Calculated properties

OH adsorbate layer on the Si termination of hexagonal MoSi₂(101̄1), surface cell area 1.07 nm² / optB88-vdW//rev-vdW-DF2 (remark: not checked against measurements; the surface itself rearranges; at best metastable in rev-vdW-DF2) / mean formation energy per adsorbate (16.9 per nm², against H2O(g) and H2(g)): -1.01 eV
vacant Al site on the (100) surface of cubic L12 Al₃Sc with mixed Al/Sc termination, bulk-truncated surface, most stable termination / DFT (PBEsol) (remark: not checked against measurements; uses lower magnetic states in which it wasn't relaxed) / effective formation energy (against the bulk, stoichiometric crystal at 300 °C): 1.09 eV
β-Si₃N₄(0001) with 6.0 × 10¹⁴ cm⁻² OH and 6.0 × 10¹⁴ cm⁻² NH, reaction Ru(PhEt)(Et-chd) → Ru(PhEt)* + Et-chd (Ru(PhEt)(Et-chd) = (1-ethyl-1,4-cyclohexadiene)(ethylbenzene)ruthenium), 10 Pa gas pressure, 1.50 nm² cell / transition-state theory on ωB97M-V//r2SCAN+rVV10 (remark: r2SCAN+rVV10 missed its lab check on sticking probabilities; a lower path may exist; from a constrained structure, not a true saddle; the slab has a lower form; with estimated vibrations) / log10 of the rate constant of the reaction from the adsorbed state in s⁻¹ (250 °C): -14.3
gas-phase dissociative ionization e⁻ + InCl2(OSiMe3) → InCl(OSiMe3) + Cl⁺ + 2 e⁻ / ωB97M-V//ωB97X-D3(BJ) (remark: not checked against measurements) / thermochemical threshold energy at 0 K: 16.77 eV
reaction Al(CH3CH(CH2)CH3)3* + TiCpCl3* → Al(CH3CH(CH2)CH3)3Cl* + TiCpCl2* on Al-terminated γ-TiAl(110) / optB88-vdW//rev-vdW-DF2 (remark: the same calculation in rev-vdW-DF2 missed its lab check; the program warned about an electronic state; a lower minimum lies just before the saddle; only an estimate, as no saddle converged) / activation barrier from the separately adsorbed reactants: 0.37 eV
Si dangling bond bonded to two C atoms and one N atom near the interface between nitrided SiO₂ and 4H-SiC(112̄0), 0.6 Å into the 4H-SiC from interface 1, total charge 0, reaction: Si-H + HF → Si-F + H2 / HSE06 hybrid DFT (remark: one path at one site in one model; an end point may not be fully relaxed; the products have a lower arrangement; not checked against measurements) / energy of the final state relative to the neutral passivated site alone and HF in the gas: -0.27 eV
InGaZnO₄ in a low-density amorphous state at 5.53 g/cm³, In atom (bonded to 5 O; to 6 O without the defect; 2.42 Å from the defect) at an O vacancy (charge 0; the missing O was bonded to 1 In, 2 Ga and 1 Zn; nearest metals Zn at 1.5 Å, Ga at 1.7 Å, Ga at 2.3 Å, In at 2.4 Å and Ga at 3.7 Å) / r2SCAN meta-GGA (remark: such values missed their lab check, which had only other elements; a learned potential made the glass) / quadrupole coupling C_Q of ¹¹⁵In: -240 MHz / field-gradient asymmetry η: 0.69
a free-standing (101) film of 8 cation layers cut from polar orthorhombic (Pca21) ZrO2, polar axis c, with 1 × (O replaced by 2 Cl) on each face per 37 Å² cell, faces named by its polarization as cut / r2SCAN+rVV10 (remark: not checked against measurements) / energy of the crystal that it was cut from relative to the bulk monoclinic (P21/c) phase: 34.8 meV per cation
(Zn, Zr)-codoped w-GaN with Zn on 25% and Zr on 25% of cation sites, zero pressure, one Ga₂₄Zn₁₂Zr₁₂N₄₈ SQS / HSE06 hybrid DFT (remark: not checked against measurements) / electromechanical coupling kt²: 15.7 %
amorphous-phase In₂O₃, O atom (bonded to 3 In at 2.09 to 2.24 Å), defect-free, melt-quenched sample 3 / LAK on r2SCAN geometries (remark: such values missed their lab check; a learned potential made the glass; the sign means little, as η is near 1) / quadrupole coupling C_Q of ¹⁷O: -4.26 MHz
amorphous SiO₂ with 4.1 OH/nm², reaction O-H* + O-WF5* → (O)2WF4* + HF (later ligand exchange; following O-H* + WF6 → O-WF5* + HF; the grafted W is bonded to one O of the surface), 1.45 nm² surface cell / rev-vdW-DF2//r2SCAN+rVV10 (remark: not checked against measurements; one patch of a glass that a learned potential made) / reaction energy (to the separated products): 0.74 eV / reaction energy (to the separated products, at the best site found): 0.70 eV / reaction energy (to the adsorbed products, before desorption): 0.42 eV / desorption energy of the gaseous product: 0.31 eV
reaction in which H₂O₂ in water oxidizes the indium–arsenic bond of the InAs model cluster InCl₂(H₂O)-AsH₂, stepwise oxidative pathway, 1 M etchant, 3 added explicit waters / ωB97M-V/SMD//B3LYP-D4 (remark: this method missed its lab check; no saddle was found, so a constrained structure stands in for it; includes the metal's uptake of water; the metal may hold too few waters) / Gibbs energy of the second transition state relative to the separated reactants (In-As breaks, 25 °C): -243.7 kJ/mol
CH₃C(O)NC adsorbed on the Ru(0001) surface / rev-vdW-DF2 / net Bader charge on the adsorbate: -0.81 e / work function change on adsorption (one adsorbate per 1.02 nm²): -0.43 eV / highest harmonic wavenumber of the adsorbate: 3071 cm-1
W-for-Hf substitution at the (010)-plane 180° ferroelectric domain wall in o-phase (Pca2_1) Hf₀.₅Zr₀.₅O₂, tetragonal pattern unchanged across the wall, polar layers unshifted, cations ordered in alternating planes ⊥ c, charge q = +2, defect position (0, 0, 0) in nonpolar parent-cell coordinates, wall area 53 Å²/defect, non-crossing wall motion (each O stays in its own cation tetrahedron) / r2SCAN+rVV10 (remark: not checked against measurements; the wall slides freely from some places; uncorrected for its images' field, which can attract the wall) / barrier for the wall to step through the defect (easier direction): 0.327 eV / barrier for the wall to step through the defect (harder direction): 0.617 eV / highest overall climb for the wall to pass the defect (easier direction): 0.766 eV / highest overall climb for the wall to pass the defect (harder direction): 0.766 eV
cyclo[C(CH₂CH₃)CH₂CH₂CH₂CH₂](ads) on NiSi(111), Ni/Si-terminated / rev-vdW-DF2 / shortest bond from adsorbate C to surface Si: 1.98 Å / longest C-C bond length within the adsorbate: 1.55 Å
a shorted capacitor of tetragonal (P4mm) PbTiO3 (001) between V(001) electrodes, 17 cation planes thick, ending in PbO, bcc V strained to fit the film, abrupt single-domain model, at the interface that the polarization points away from / r2SCAN+rVV10 (remark: not checked against measurements; the electrode is strained by up to 7.9%) / distance from the film's outermost cations to the electrode's first plane: 2.52 Å / buckling of the electrode's first plane: 0.56 Å / Bader charge of the nearer half of the electrode: 3.67 e/nm² / mean Bader charge of the film's outermost O: -1.21 e / greatest height of the film's O beyond its outermost cations: 0.49 Å
layered hexagonal phase of Ga₀.₇₅Sc₀.₂₅N with an indium cation fraction of 8.33%, constrained to stay flat, zero pressure, one Ga₃₂Sc₁₂In₄N₄₈ SQS / DFT (PBEsol) (remark: not checked against measurements) / lattice constant a: 3.451 Å / lattice constant c: 4.605 Å
ligand redistribution WOF₄(g) + SiH₂Cl₂(g) → WOClF₃(g) + SiH₂ClF(g) / PW6B95-D3(BJ)//ωB97X-D3(BJ) (remark: not checked against measurements; part of the path wasn't followed, so the barrier may be higher) / activation enthalpy at 298 K (from separated reactants, singlet path): 44.1 kJ/mol
LaSi₂ (space group #141), ideal stoichiometry / r2SCAN + transition-state theory with r2SCAN vibrations (remark: this method missed its lab check on diffusion in compounds; leaves out a mechanism that could be faster; a lower path may exist) / Arrhenius activation energy at 300 °C of the net-transport (not tracer) diffusivity of Si (along c): 1.40 eV / log10 of the net-transport (not tracer) diffusivity of Si in cm²/s at 100 °C (along c): -20.8 / log10 of the net-transport (not tracer) diffusivity of Si in cm²/s at 300 °C (along c): -14.1 / log10 of the net-transport (not tracer) diffusivity of Si in cm²/s at 400 °C (along c): -12.3 / prefactor of the net-transport (not tracer) diffusivity of Si (along c): 0.02 cm²/s / activation volume of the net-transport (not tracer) diffusivity of Si (along c): 0.57 atomic volumes
cyclo[CH₂CH₂CH₂CH₂CH₂CH₂] adsorbate on the Si-terminated (110) surface of Mo₅Si₃ / RPBE//rev-vdW-DF2 (remark: the same calculation in rev-vdW-DF2 missed its lab check) / adsorption energy (negative if bound): 0.27 eV / formation energy (against CH4(g) and H2(g)): 4.98 eV
isolated Co adatom on H-passivated Si(111) with one H per top-layer Si atom / rev-vdW-DF2 (remark: the same calculation in r2SCAN+rVV10 missed its lab check on metal adatoms; the adatom is metastable, as it's lower once it enters or rearranges the surface; it lies within the top layers, so is no ordinary adatom) / adsorption energy from the free atom (negative if bound): -3.482 eV
*SiFI₂ → *SiFI + *I on NiSi₂(111) (Si-terminated) / harmonic transition-state theory on rev-vdW-DF2 (remark: this method missed its lab check on barriers) / log10 of the forward rate constant in s⁻¹ (200 °C): 6.2 / log10 of the forward rate constant in s⁻¹ (300 °C): 7.3 / log10 of the forward rate constant in s⁻¹ (400 °C): 8.1 / log10 of the backward rate constant in s⁻¹ (300 °C, per site at unit coverages): 6.4
Al(EtCp)(CH3)2 adsorbed on Al/Ir-terminated IrAl(110) / RPBE//rev-vdW-DF2 (remark: the same calculation in rev-vdW-DF2 missed its lab check) / adsorption energy (negative if bound): -1.00 eV / formation energy (against Al(s), CH4(g) and H2(g)): 8.34 eV
zinc-blende BP (space group F-43m), Zr on B's site / DD-RSH-CAM (remark: less sure for a partly filled d or f shell; this method missed its lab check) / transition level above valence band (+1/0): 1.62 eV / transition level below conduction band (+1/0): 0.33 eV
ligand redistribution WOCl₄(g) + AlH₃(g) → WH(O)Cl₃(g) + AlH₂Cl(g) / ωB97M-V//ωB97X-D3(BJ) (ωB97X-V for some structures) (remark: not checked against measurements) / transition-state enthalpy at 298 K (relative to the separated reactants, singlet path, step 2 of 2): -81.4 kJ/mol
hydrogenated amorphous silicon carbonitride (SiCN:H) with 21% H (modelled as Si46N32C26H28), one CH4 molecule, at one cell's lowest site, centred 2.16 Å from the nearest atom of the undisturbed glass, closest contact H to H 1.79 Å, at rest / r2SCAN+rVV10 (remark: the glass is a bond-switching model; for the intact gas, which may also react with the glass) / harmonic wavenumber of the guest with the glass held still (highest mode): 3190 cm-1 / harmonic wavenumber of the guest with the glass held still (2nd highest mode): 3160 cm-1 / harmonic wavenumber of the guest with the glass held still (3rd highest mode): 3160 cm-1 / harmonic wavenumber of the guest with the glass held still (4th highest mode): 3030 cm-1 / harmonic wavenumber of the guest with the glass held still (5th highest mode): 1560 cm-1 / harmonic wavenumber of the guest with the glass held still (6th highest mode): 1540 cm-1
substitutional Cu (Si site, 4.2 Å deep) in Si-terminated RhSi(011) (MnP prototype), indices refer to a cell with b < a < c / r2SCAN+rVV10 on rescaled rev-vdW-DF2 geometries (remark: the same calculation in rev-vdW-DF2 missed its lab check on pure metals) / substitution energy (Cu taken from solid Cu, Si returned to solid Si): 2.58 eV
Sn-doped t-HfO₂ (P42/nmc) with 3.12% cation substitution and 1.56% of O sites vacant, the vacancies left uncompensated, zero pressure, one Hf₃₁SnO₆₃ SQS / r2SCAN+rVV10 (remark: not checked against measurements; the cell is held, and may deform if free) / mean optical permittivity: 4.83
ligand redistribution SiCl(CH₃)₃(g) + SiH₂Cl₂(g) → SiCl₂(CH₃)₂(g) + SiH₂ClCH₃(g) / ωB97X-D3(BJ) / activation entropy at 298 K and 1 bar (from separated reactants, singlet path): -189.4 J/(mol K) / zero-point contribution to the activation enthalpy (from separated reactants, singlet path): 7.3 kJ/mol
bare m-HfO₂(1̄11) surface, etch step *Hf + *OH + HBr(g) → *Hf-Br + H2O(g) (HBr turning OH into H2O; once the site has reacted with 1 HBr), 1.31 nm² surface cell / RPBE//r2SCAN+rVV10 (remark: not checked against measurements; other bonds change too) / reaction energy (from the separated reactants to the separated products): 0.03 eV / desorption energy of the gaseous product: 0.19 eV
amorphous TiO₂ with 4.1 OH/nm², reaction O-H* + MoOF4 → O-MoOF3* + HF, 1.46 nm² supercell / HSE06-D3(BJ)//r2SCAN+rVV10 (remark: not checked against measurements; one patch of a glass that a learned potential made) / reaction energy (from the separated reactants to the adsorbed products): -1.02 eV / reaction energy (from the separated reactants to the separated products): -0.60 eV / reaction energy (from the separated reactants to the separated products, with the surface annealed): -0.64 eV / desorption energy of the gaseous product: 0.41 eV
unpassivated (111)-oriented CoSi₂ with a terminal Si-Co-Si trilayer, reaction SiMe3(NMe2) → SiMe3* + NMe2* (SiMe3(NMe2) = (dimethylamino)trimethylsilane), 1.10 nm² supercell / RPBE//r2SCAN+rVV10 (remark: not checked against measurements) / reaction energy (from the separated reactants to the adsorbed products): 1.00 eV